Computed values

Ti3GaN (space group Pm-3m, No. 221); r2SCAN meta-GGA; net magnetization 0.00 μB per atom
Bi2HfTiO7 (space group Imma, No. 74); an independent-particle absorption spectrum (r2SCAN, shifted to HSE06's gap); calculated absorption onset relative to the band gap 0.13 eV; birefringence at 589 nm 0.032; real refractive index (589 nm) 2.55
CoNi4Zn2Si8 (space group R-3m, No. 166); DFT (PBEsol); V/N 13.1 Å³ per atom
BeAlPTe (space group R3m), carriers: electrons; PBEsol, with HSE06's band energies (remark: not converged); mobility of electrons along the unique axis c of a uniaxial crystal 460 cm² V⁻¹ s⁻¹
Ge13Si4 (space group Fd-3m, No. 227); HSE06 hybrid DFT; calculated lowest direct bandgap 1.58 eV; calculated band-gap energy (incl. SOC) 1.57 eV; ρ 4.05 g cm⁻³; energy above the convex hull of competing phases 43 meV/atom
Ta9W (space group P4/m, No. 83); r2SCAN meta-GGA; K0 212 GPa
Ag2ZnIn7(213) slab (space group I4/mmm, No. 139); r2SCAN meta-GGA; E_surf 0.52 J/m2
ilmenite-type ZnSnO3; r2SCAN meta-GGA; shear elastic modulus 48 GPa; elastic modulus (E) 131 GPa